BaAl₄O₇ [#62] was studied in r²SCAN, where its RMS atomic displacement (O, a axis, 298 K) equals 0.104 Å, its root-mean-square displacement of oxygen atoms along b at 298 K equals 0.093 Å and its √⟨u_c²⟩ of O at 298 K equals 0.104 Å.
phosgenite-type Pb₂(CO₃)Br₂ was studied in r²SCAN, where its √⟨u_c²⟩ of Pb at 298 K equals 0.138 Å, its Pb RMS displacement ⊥ c at 298 K equals 0.162 Å, its √⟨u_c²⟩ of C at 298 K equals 0.107 Å, its C RMS displacement ⊥ c at 298 K equals 0.112 Å, its √⟨u_c²⟩ of O at 298 K equals 0.125 Å and its O RMS displacement ⊥ c at 298 K equals 0.142 Å.
Within r2SCAN+U, K₂VBr₂F₄ [#69] is found to have an RMS atomic displacement (Br, a axis, 298 K) of 0.122 Å, a root-mean-square displacement of bromine atoms along b at 298 K of 0.183 Å, a √⟨u_c²⟩ of Br at 298 K of 0.183 Å, an RMS atomic displacement (F, a axis, 298 K) of 0.152 Å, a root-mean-square displacement of fluorine atoms along b at 298 K of 0.218 Å and a √⟨u_c²⟩ of F at 298 K of 0.216 Å.
Within r²SCAN, Mg2ZnWN4 [I-42m] is found to have a √⟨u_c²⟩ of N at 298 K of 0.075 Å and a N RMS displacement ⊥ c at 298 K of 0.072 Å.
Sr₆Co₅O₁₅ [#5] was studied in r2SCAN+U, where its RMS atomic displacement (O, a axis, 298 K) equals 0.084 Å, its root-mean-square displacement of oxygen atoms along b at 298 K equals 0.089 Å and its √⟨u_c²⟩ of O at 298 K equals 0.086 Å.
Within r²SCAN, ZnPtF₆ [#163] is found to have a √⟨u_c²⟩ of Zn at 298 K of 0.086 Å, a Zn RMS displacement ⊥ c at 298 K of 0.091 Å, a √⟨u_c²⟩ of Pt at 298 K of 0.072 Å, a Pt RMS displacement ⊥ c at 298 K of 0.077 Å, a √⟨u_c²⟩ of F at 298 K of 0.113 Å and a F RMS displacement ⊥ c at 298 K of 0.107 Å.
ludwigite Ni₅SnO₄(BO₃)₂ was studied in r2SCAN+U, where its RMS atomic displacement (Ni, a axis, 298 K) equals 0.064 Å, its root-mean-square displacement of nickel atoms along b at 298 K equals 0.067 Å, its √⟨u_c²⟩ of Ni at 298 K equals 0.063 Å, its RMS atomic displacement (Sn, a axis, 298 K) equals 0.052 Å, its root-mean-square displacement of tin atoms along b at 298 K equals 0.055 Å and its √⟨u_c²⟩ of Sn at 298 K equals 0.059 Å.
BaCrP₂O₇ [#2] was studied in r2SCAN+U, where its RMS atomic displacement (Ba, a axis, 298 K) equals 0.104 Å, its root-mean-square displacement of barium atoms along b at 298 K equals 0.103 Å, its √⟨u_c²⟩ of Ba at 298 K equals 0.087 Å, its RMS atomic displacement (Cr, a axis, 298 K) equals 0.078 Å, its root-mean-square displacement of chromium atoms along b at 298 K equals 0.120 Å and its √⟨u_c²⟩ of Cr at 298 K equals 0.082 Å.
BaTm₂NiO₅ [#71] was studied in r2SCAN+U, where its RMS atomic displacement (Ni, a axis, 298 K) equals 0.048 Å, its root-mean-square displacement of nickel atoms along b at 298 K equals 0.085 Å, its √⟨u_c²⟩ of Ni at 298 K equals 0.074 Å, its RMS atomic displacement (O, a axis, 298 K) equals 0.085 Å, its root-mean-square displacement of oxygen atoms along b at 298 K equals 0.091 Å and its √⟨u_c²⟩ of O at 298 K equals 0.081 Å.
NiV(BO₃)₂ [#2] was studied in r2SCAN+U, where its RMS atomic displacement (B, a axis, 298 K) equals 0.061 Å, its root-mean-square displacement of boron atoms along b at 298 K equals 0.062 Å, its √⟨u_c²⟩ of B at 298 K equals 0.070 Å, its RMS atomic displacement (O, a axis, 298 K) equals 0.063 Å, its root-mean-square displacement of oxygen atoms along b at 298 K equals 0.066 Å and its √⟨u_c²⟩ of O at 298 K equals 0.075 Å.
NiSn2F6 [P-3] was studied in r2SCAN+U+rVV10, where its √⟨u_c²⟩ of Ni at 298 K equals 0.139 Å, its Ni RMS displacement ⊥ c at 298 K equals 0.092 Å, its √⟨u_c²⟩ of Sn at 298 K equals 0.133 Å, its Sn RMS displacement ⊥ c at 298 K equals 0.131 Å, its √⟨u_c²⟩ of F at 298 K equals 0.139 Å and its F RMS displacement ⊥ c at 298 K equals 0.133 Å.
Within r2SCAN+U, LiSrCoF6 [P21/c] is found to have an RMS atomic displacement (Li, a axis, 298 K) of 0.123 Å, a root-mean-square displacement of lithium atoms along b at 298 K of 0.129 Å, a √⟨u_c²⟩ of Li at 298 K of 0.151 Å, an RMS atomic displacement (Sr, a axis, 298 K) of 0.095 Å, a root-mean-square displacement of strontium atoms along b at 298 K of 0.099 Å and a √⟨u_c²⟩ of Sr at 298 K of 0.091 Å.
KAs₄O₆Br [#191] was studied in r2SCAN+rVV10, where its √⟨u_c²⟩ of Br at 298 K equals 0.204 Å and its Br RMS displacement ⊥ c at 298 K equals 0.141 Å.
BaMgSbF [#129] was studied in r2SCAN+rVV10, where its √⟨u_c²⟩ of Ba at 298 K equals 0.115 Å, its Ba RMS displacement ⊥ c at 298 K equals 0.098 Å, its √⟨u_c²⟩ of Mg at 298 K equals 0.121 Å, its Mg RMS displacement ⊥ c at 298 K equals 0.100 Å, its √⟨u_c²⟩ of Sb at 298 K equals 0.104 Å and its Sb RMS displacement ⊥ c at 298 K equals 0.094 Å.
LiAlTe₂ [#122] was studied in r2SCAN+rVV10, where its √⟨u_c²⟩ of Li at 298 K equals 0.179 Å, its Li RMS displacement ⊥ c at 298 K equals 0.161 Å, its √⟨u_c²⟩ of Al at 298 K equals 0.119 Å, its Al RMS displacement ⊥ c at 298 K equals 0.124 Å, its √⟨u_c²⟩ of Te at 298 K equals 0.131 Å and its Te RMS displacement ⊥ c at 298 K equals 0.125 Å.
Within r²SCAN, La₃Ni₂B₂N₃ [#139] is found to have a √⟨u_c²⟩ of N at 298 K of 0.080 Å and a N RMS displacement ⊥ c at 298 K of 0.087 Å.
HfVBr6 [P-31m] was studied in r2SCAN+U+rVV10, where its √⟨u_c²⟩ of Hf at 298 K equals 0.122 Å, its Hf RMS displacement ⊥ c at 298 K equals 0.136 Å, its √⟨u_c²⟩ of V at 298 K equals 0.126 Å, its V RMS displacement ⊥ c at 298 K equals 0.140 Å, its √⟨u_c²⟩ of Br at 298 K equals 0.149 Å and its Br RMS displacement ⊥ c at 298 K equals 0.159 Å.
hexagonal La(OH)₃ was studied in r²SCAN, where its √⟨u_c²⟩ of La at 298 K equals 0.078 Å, its La RMS displacement ⊥ c at 298 K equals 0.091 Å, its √⟨u_c²⟩ of O at 298 K equals 0.119 Å, its O RMS displacement ⊥ c at 298 K equals 0.111 Å, its √⟨u_c²⟩ of H at 298 K equals 0.281 Å and its H RMS displacement ⊥ c at 298 K equals 0.171 Å.
Ba2ZrTe2S2 [I4/mmm] was studied in r2SCAN+rVV10, where its √⟨u_c²⟩ of Ba at 298 K equals 0.107 Å, its Ba RMS displacement ⊥ c at 298 K equals 0.113 Å, its √⟨u_c²⟩ of Zr at 298 K equals 0.106 Å, its Zr RMS displacement ⊥ c at 298 K equals 0.082 Å, its √⟨u_c²⟩ of Te at 298 K equals 0.088 Å and its Te RMS displacement ⊥ c at 298 K equals 0.119 Å.
Within r²SCAN, Sr₂Zn(OH)₆ [#14] is found to have an RMS atomic displacement (O, a axis, 298 K) of 0.120 Å, a root-mean-square displacement of oxygen atoms along b at 298 K of 0.108 Å, a √⟨u_c²⟩ of O at 298 K of 0.108 Å, an RMS atomic displacement (H, a axis, 298 K) of 0.162 Å, a root-mean-square displacement of hydrogen atoms along b at 298 K of 0.168 Å and a √⟨u_c²⟩ of H at 298 K of 0.151 Å.
Within r²SCAN, Dy3BeCrS7 [P63] is found to have a √⟨u_c²⟩ of Dy at 298 K of 0.088 Å, a Dy RMS displacement ⊥ c at 298 K of 0.088 Å, a √⟨u_c²⟩ of Be at 298 K of 0.087 Å, a Be RMS displacement ⊥ c at 298 K of 0.098 Å, a √⟨u_c²⟩ of Cr at 298 K of 0.074 Å and a Cr RMS displacement ⊥ c at 298 K of 0.075 Å.
Ni₃(BO₃)₂ [#58] was studied in r2SCAN+U, where its RMS atomic displacement (O, a axis, 298 K) equals 0.065 Å, its root-mean-square displacement of oxygen atoms along b at 298 K equals 0.077 Å and its √⟨u_c²⟩ of O at 298 K equals 0.068 Å.
Cs₂Ti(IO₃)₆ [#148] was studied in r²SCAN, where its √⟨u_c²⟩ of Cs at 298 K equals 0.121 Å, its Cs RMS displacement ⊥ c at 298 K equals 0.132 Å, its √⟨u_c²⟩ of Ti at 298 K equals 0.105 Å, its Ti RMS displacement ⊥ c at 298 K equals 0.100 Å, its √⟨u_c²⟩ of I at 298 K equals 0.106 Å and its I RMS displacement ⊥ c at 298 K equals 0.102 Å.
CsSm2Ag3Te5 [Cmcm] was studied in r2SCAN+rVV10, where its RMS atomic displacement (Cs, a axis, 298 K) equals 0.143 Å, its root-mean-square displacement of cesium atoms along b at 298 K equals 0.138 Å, its √⟨u_c²⟩ of Cs at 298 K equals 0.134 Å, its RMS atomic displacement (Ag, a axis, 298 K) equals 0.142 Å, its root-mean-square displacement of silver atoms along b at 298 K equals 0.148 Å and its √⟨u_c²⟩ of Ag at 298 K equals 0.156 Å.
LaCrSeO₆ [#163] was studied in r2SCAN+U, where its √⟨u_c²⟩ of La at 298 K equals 0.063 Å, its La RMS displacement ⊥ c at 298 K equals 0.084 Å, its √⟨u_c²⟩ of Cr at 298 K equals 0.074 Å, its Cr RMS displacement ⊥ c at 298 K equals 0.059 Å, its √⟨u_c²⟩ of Se at 298 K equals 0.065 Å and its Se RMS displacement ⊥ c at 298 K equals 0.058 Å.
Mg₂MnCr₃S₈ [#166] was studied in r²SCAN, where its √⟨u_c²⟩ of S at 298 K equals 0.095 Å and its S RMS displacement ⊥ c at 298 K equals 0.093 Å.
Within r²SCAN, Sr2Al(CO3)F5 [P21/c] is found to have an RMS atomic displacement (C, a axis, 298 K) of 0.081 Å, a root-mean-square displacement of carbon atoms along b at 298 K of 0.096 Å, a √⟨u_c²⟩ of C at 298 K of 0.087 Å, an RMS atomic displacement (O, a axis, 298 K) of 0.088 Å, a root-mean-square displacement of oxygen atoms along b at 298 K of 0.129 Å and a √⟨u_c²⟩ of O at 298 K of 0.096 Å.
Within r²SCAN, Sr2Cu2O5 [Pbam] is found to have an RMS atomic displacement (Sr, a axis, 298 K) of 0.081 Å, a root-mean-square displacement of strontium atoms along b at 298 K of 0.082 Å, a √⟨u_c²⟩ of Sr at 298 K of 0.070 Å, an RMS atomic displacement (Cu, a axis, 298 K) of 0.066 Å, a root-mean-square displacement of copper atoms along b at 298 K of 0.070 Å and a √⟨u_c²⟩ of Cu at 298 K of 0.063 Å.
BaSF [C2/m] was studied in r²SCAN, where its RMS atomic displacement (F, a axis, 298 K) equals 0.114 Å, its root-mean-square displacement of fluorine atoms along b at 298 K equals 0.115 Å and its √⟨u_c²⟩ of F at 298 K equals 0.121 Å.
Within r²SCAN, LiGeNbO₅ [#62] is found to have an RMS atomic displacement (Nb, a axis, 298 K) of 0.066 Å, a root-mean-square displacement of niobium atoms along b at 298 K of 0.064 Å, a √⟨u_c²⟩ of Nb at 298 K of 0.069 Å, an RMS atomic displacement (O, a axis, 298 K) of 0.099 Å, a root-mean-square displacement of oxygen atoms along b at 298 K of 0.101 Å and a √⟨u_c²⟩ of O at 298 K of 0.090 Å.
Within r²SCAN, YCoGe₂ [#63] is found to have an RMS atomic displacement (Y, a axis, 298 K) of 0.084 Å, a root-mean-square displacement of yttrium atoms along b at 298 K of 0.082 Å, a √⟨u_c²⟩ of Y at 298 K of 0.084 Å, an RMS atomic displacement (Co, a axis, 298 K) of 0.085 Å, a root-mean-square displacement of cobalt atoms along b at 298 K of 0.076 Å and a √⟨u_c²⟩ of Co at 298 K of 0.081 Å.
YAu₂Si₂ [#139] was studied in r²SCAN, where its √⟨u_c²⟩ of Y at 298 K equals 0.086 Å, its Y RMS displacement ⊥ c at 298 K equals 0.092 Å, its √⟨u_c²⟩ of Au at 298 K equals 0.118 Å, its Au RMS displacement ⊥ c at 298 K equals 0.093 Å, its √⟨u_c²⟩ of Si at 298 K equals 0.077 Å and its Si RMS displacement ⊥ c at 298 K equals 0.091 Å.